Calculated properties

compound & symmetry & method & number of 6s electrons per lead atom in filled states & occupied Pb 6s band centre relative to the VBM [eV] & number of 6p electrons per lead atom in filled states & number of 5d electrons per gold atom in filled states & occupied Au 5d band centre relative to the VBM [eV] & number of 3p electrons per chlorine atom in filled states \\
\hline
monoclinic PbAuCl$_3$ & P2$_1$/c & r2SCAN+rVV10 & 2.0 & -6.58 & 1.3 & 9.6 & -2.23 & 5.4 \\